Calculated properties

- fcc Co(100) with a hexagonal MoN(10-10) overlayer: r²SCAN+rVV10 (remark: the work of separation and contact potential missed their lab checks) contact potential 0.48 eV
- Cs2AgInCl6 double perovskite: GW (G0W0 from r²SCAN) calculated least direct gap 3.36 eV, calculated band gap with spin-orbit coupling 3.35 eV, calculated least direct gap with spin-orbit coupling 3.35 eV
- tetragonal Ir1 Ru1 Y2 (space group P4/mmm, tetragonal): DFT (r2SCAN) field gradient Vzz (Ir) -7.00 ×10²¹ V/m², field gradient's asymmetry (Ir) 0.00, quadrupole coupling size (Ir) 138 MHz, highest NQR line (Ir) 69.0 MHz
- Fe2Ni3 (space group Fdd2): r²SCAN + spin-orbit coupling orbital moments (spins along a, Fe) 0.058 μB, orbital moments (spins along b, Fe) 0.053 μB
- tetragonal Au1 In2 Ti3 (space group P4/mmm, tetragonal), 197Au Mössbauer parameters: DFT (r2SCAN) quadrupole splitting (Au) -2.62 mm/s, field gradient Vzz (Au) -24.7 ×10²¹ V/m², field gradient's asymmetry (Au) 0.00
- tetragonal As4 Cd1 Ge2 Mg1 (space group I-4, tetragonal), Li atom occupying a Mg lattice site (Li(Mg)): DD-RSH-CAM transition level above valence band (0/-1) 0.02 eV, transition level below conduction band (0/-1) 1.22 eV
- tetragonal Co9 Ta2 V1 (space group P4/mmm, tetragonal): r²SCAN + spin-orbit coupling magnetic anisotropy constant -0.44 MJ/m³, magnetic anisotropy energy -0.038 meV per magnetic atom
- Cs8Au3Cl4 (space group C2/m): r²SCAN+rVV10 magnetic moment 0.00 μB/atom